Calculated properties

N(CH3)2 adsorbed on the Si-terminated TaSi2(10-12) surface precovered with 11.8 Si atoms/nm², slab area 1.53 × 10⁻¹⁴ cm² per cell by r²SCAN+rVV10//rev-vdW-DF2 (remark: the same calculation in rev-vdW-DF2 missed its lab check on clean surfaces) => formation energy E_f with respect to gaseous CH4, NH3 and H2 0.89 eV, adsorption energy difference from the bare surface (positive if weaker) 0.16 eV
reaction iPr-dad* → CH3CH(CH3)NCHCNCH(CH3)CH3* + H* on Co/Si-terminated CoSi2(110), iPr-dad: 1,4-diisopropyl-1,4-diazabutadiene by harmonic transition-state theory on r²SCAN+rVV10//rev-vdW-DF2 (remark: the same calculation in rev-vdW-DF2 missed its lab check on barriers) => log10 k_f(200 °C) in s⁻¹ 8.9, log10 k_f(300 °C) in s⁻¹ 9.7, log10 k_f(400 °C) in s⁻¹ 10.3, log10 of the reverse rate constant in s⁻¹ at 300 °C, per site at unit coverages 6.1, log10 of the reaction probability per gas-surface collision at 300 °C 0.0
wurtzite GaN (space group P63mc), O on N's site next to a vacancy of N, net spin 0 μB at charge +2 and 1 μB at charge +1, in a metastable form at charge +2 by HSE06 (remark: the pair isn't bound at some charges; such values missed their lab check) => relaxation energy in charge state +2, from the equilibrium geometry of charge state +1 0.78 eV, S (q = +2, from the q = +1 geometry) 26, effective mode energy in charge state +2, one-dimensional +2/+1 configuration coordinate 26 meV, relaxation energy in charge state +1, from the equilibrium geometry of charge state +2 0.70 eV, S (q = +1, from the q = +2 geometry) 23, effective mode energy in charge state +1, one-dimensional +2/+1 configuration coordinate 26 meV
MgZnO2 (space group Pmc21), interstitial Mo, an ordered alloy by r²SCAN (remark: the spin is unsure; a lower state may be missing; the guest may have taken a host atom's site; this charge state isn't settled) => local magnetic moment on the Mo atom in charge state +4, within its PAW sphere 1.37 Bohr magnetons
aqueous [Cr(C2H8N2)2(H2O)2]³⁺, octahedral, quartet, ligand bound by 4 amine N; ligand, in any protonation state: ethylenediamine by B3LYP-D4/C-PCM with 12 explicit outer waters => d_av(Cr–N_amine) 2.084 Å, ⟨r(Cr–OH2)⟩ 2.006 Å, hydrogen-bond number N_HB (donor: solute, acceptor: outer waters) 9, number of HOH···solute hydrogen bonds from the outer waters 1
C-type (bixbyite) Y2O3(111) without adsorbates, surface Y atom (bonded to 5 O, and to Cl of the adsorbate; 1.1 Å below the adsorbate-free surface's top heavy atom; Y-O 2.17 to 2.55 Å, Y-adsorbate Cl 2.91 Å) beside reacted HfCl4 (split into Cl3Hf (on O and Y) and Cl (on Y)), coverage 0.52 × 10¹⁴ cm⁻² by PBEsol ΔSCF on r²SCAN+rVV10 geometries (remark: its lab check passed, but had no case like this; other products may be lower; less sure for a transition metal in a compound) => E_B(Y 3d5/2) − E_B(substrate Y 3d5/2) 0.67 eV
Ga dangling bond with two As and one O back-bond near the Al2O3/cation-terminated In0.5Ga0.5As(001) interface, 0.5 Å into the In0.5Ga0.5As from interface 1, the upper cation-terminated (001) face of In0.5Ga0.5As against Al2O3, total charge 0, reaction: Ga-H → H in one of that atom's back bonds by r²SCAN (remark: one path at one site in one model; the bonds that change differ from those named; only H's modes are counted, with one too many at the saddle; not checked against measurements) => ΔZPE of the forward barrier for H -0.060 eV, change in forward barrier height due to zero-point energy, deuterated -0.043 eV, change in reverse barrier height due to zero-point energy, H case -0.044 eV, change in reverse barrier height due to zero-point energy, D case -0.031 eV, reaction ZPE change, products minus reactants, with ¹H -0.016 eV, zero-point energy contribution to ΔE of reaction, with deuterium -0.011 eV
non-crystalline In-Ga oxide of metal composition In:Ga = 1:5, Ga atom (bonded to 4 O; 3.67 Å from the defect) at an O vacancy with one H 3.0 Å away (charge -1; as H on metal; the missing O was bonded to 3 Ga; the metals nearest to the vacant site are Ga at 1.4 Å, Ga at 1.7 Å, Ga at 2.2 Å, Ga at 3.5 Å and Ga at 3.5 Å) by r²SCAN (remark: not checked against measurements; a learned potential made the glass; metals trap two of the electrons, and in HSE06 such forms are almost never as stable as charge +1; includes a lasting rearrangement of the glass; without the cell's charged background, about 0.2 eV higher per unit of positive charge; with the core hole its sign may differ) => initial-state Ga 1s core-level binding energy shift relative to the Ga average in the defect-free film 0.18 eV, defect-induced initial-state shift in the Ga 1s binding energy of the same atom -0.12 eV